Simulation summary

We ran ωB97M-V/SMD//B3LYP-D4 on the intermediate in the aqueous cleavage of the Sc-N bond of Sc(OH)2(H2O)-NHSc(OH)2(H2O) (a cluster model of ScN) by H2O2 (keeping its O-O bond) (3 further explicit waters, etchant at 1 mol/L, a path on which the metal first binds the new group; at this point: with the bond whole and a new group other than water on the metal) and found that its Sc-N Wiberg bond order (bond to the leaving group) is 0.50, its intrinsic atomic orbital charge on the central Sc is 1.36 e and its intrinsic atomic orbital charge on the leaving N is -0.99 e.